With DFT (PBEsol), we obtain for Sc₂AsBi (P6₃/mmc, No. 194) (at 1.5 GPa) a V/N of 22.5 Å^3/atom.
With r2SCAN+SOC, we obtain for RbPSSe2 (Immm) a formation energy from the elements of -0.71 eV/atom.
With RPA@r2SCAN, we obtain for eta-Hf₃N₂ (R3̄m, No. 166) a formation energy from the elements of -1.50 eV/atom.
With HSE06 hybrid DFT, we obtain for Ga₅Sb₃N₆As₂ (P3m1, No. 156) a density of states within about 0.4 eV of the Fermi energy of 0.192 states/eV per atom.
Calculations on Cs₂AgBr (R3m, No. 160) with TASK yield a conduction-band effective mass of 0.87 m0.
With GAM, we obtain for YScW₁₀ (C2/m, No. 12) a V/N of 16.8 Å^3/atom.
With SevenNet-l3i5+D3(BJ) (machine-learned potential), we obtain for Cd2Zn4S2TeSe3 (C2) a V/N of 24.4 Å^3/atom.
With r2SCAN meta-GGA, we obtain for ordered In₀.₅Ga₀.₅N (P3m1, No. 156) (at 3 GPa) a lowest q = 0 optical phonon frequency ν_opt (minus sign if imaginary) of 104.0 cm⁻¹, an average lattice thermal conductivity at 300 K of 89.02 W/(m·K), a phonon thermal conductivity κ_ph in the plane normal to c at 300 K of 97.41 W/(m·K), a κ_ph ∥ c at 300 K of 72.24 W/(m·K) and a directionally averaged lattice thermal conductivity at 300 K without isotope scattering of 93.58 W/(m·K).
With MS-PBEl, we obtain for GaAlAsSb (P3m1) a V/N of 26.4 Å^3/atom.
With PET-OMAD-S (machine-learned potential), we obtain for Cd₃BeS₃Te (P3m1, No. 156) a K_0 of 56 GPa.
With MACE-MPA-0 (machine-learned potential), we obtain for AuInAg2 (P4mm) an elastic stiffness coefficient c11 of 72.77 GPa, an elastic stiffness coefficient c12 of 75.42 GPa, an elastic stiffness coefficient c13 of 70.28 GPa, an elastic stiffness coefficient c33 of 122.4 GPa and an elastic stiffness coefficient c44 of 26.17 GPa.
With DFT (PBEsol), we obtain for NbRh₂Al (Fm3̄m, No. 225) a density of states within about 0.2 eV of the Fermi energy of 1.254 states/eV per atom and a Fermi-surface average of v_F of 2.154 10⁵ m/s.
With HSE06 hybrid DFT, we obtain for Ba2AgCu (R3m) (-1% biaxial strain in the (11-20) plane) a calculated energy band gap of 0.00 eV.
With HSE06 hybrid DFT, we obtain for La₃PAs₂ (Immm, No. 71) (remark: doubtful: the gap is so narrow that the bands may be crossed or inverted) a calculated direct band gap of 0.475 eV.
Calculations on NbMo₂Si₆ (C222, No. 21) with DFT (PBEsol) yield a Debye temperature derived from elastic moduli of 702.1 K.
Calculations on AlPS₂TeSe (P1, No. 1) (superlattice, 1/1 stacking) with r2SCAN meta-GGA yield a total (electronic + ionic) dielectric constant of 8.2.
With TASK, we obtain for CaHgF₄ (P4/mmm, No. 123) (superlattice, 1/1 stacking) a conduction-band effective mass of 0.66 m0.
With DFT (PBEsol), we obtain for Sr₂Ca₄TeSe₅ (C2/m, No. 12) (remark: doubtful: it relaxed to a cell whose proportions differ from the given one's by over 8%) a V/N of 27.7 Å^3/atom.
With r2SCAN meta-GGA, we obtain for Na2CaGeCl6 (R3) (at 2 GPa) a ΔV/V_0 of -5.784 %.
Calculations on Mg₇In (Fm3̄m, No. 225) with PET-OMAD-S (machine-learned potential) yield a formation energy from the elements of -0.04 eV/atom.
Calculations on PdNi₂Sn₄ (R3̄m, No. 166) (at 16 GPa) with HSE12 yield a density of states within about 0.2 eV of the Fermi energy of 0.223 states/eV per atom.
With vdW-DF3-opt1, we obtain for CdCaTe₂ (P4/mmm, No. 123) a Debye temperature derived from elastic moduli of 209.4 K.
With r2SCAN+SOC, we obtain for Zr₂PdAu₃ (P4mm, No. 99) a calculated energy band gap of 0.00 eV.
With WC, we obtain for Ti₂Pt₂GeC (R3m, No. 160) a calculated direct band gap of 0.658 eV.
With PET-OMat-S (machine-learned potential), we obtain for TlCu₂InCl₆ (R3̄, No. 148) (at 2 GPa) a lowest q = 0 optical phonon frequency ν_opt (minus sign if imaginary) of 35.02 cm⁻¹.
Calculations on BaLaAuO₄ (I4mm, No. 107) (cell parameters taken from BaLaCuO₄) with HSE06 hybrid DFT (remark: doubtful: it relaxed to a cell whose proportions differ from the given one's by over 8%) yield a density of states within about 0.2 eV of the Fermi energy of 0.249 states/eV per atom.
Calculations on HfNi2Si2 (I4/mmm) with DFT (PBEsol) yield a V/N of 13.2 Å^3/atom.
With DFT (PBEsol), we obtain for Y₃ScS₄ (Pm3̄m, No. 221) a density ρ of 4.647 g/cm^3, a mean distance to the closest neighbouring atom of 2.698 angstrom, a length of lattice vector a of 5.397 angstrom, an Y–neighbour distance averaged over the 6 closest atoms of 2.698 angstrom and a Sc–neighbour distance averaged over the 6 closest atoms of 2.698 angstrom.
With HSE06 hybrid DFT, we obtain for KNa2Sc3Se6 (Cm) a calculated direct band gap of 2.878 eV.
Calculations on CaZn₃O₄ (P4̄3m, No. 215) with DFT (PBEsol) yield a K_0 of 124 GPa.
Calculations on Rb₄SiCN₄ (C2/m, No. 12) with PBEsol+D3(BJ) yield a calculated energy band gap of 1.06 eV.
Calculations on ordered Ga₀.₇₅Al₀.₂₅As (Pmm2, No. 25) with HSE06 hybrid DFT yield a calculated energy band gap of 1.70 eV. Measurements on Ga0.75Al0.25As (alloy, F-43m) find a band gap of 1.81 eV (film, 300 K, direct, reflectivity).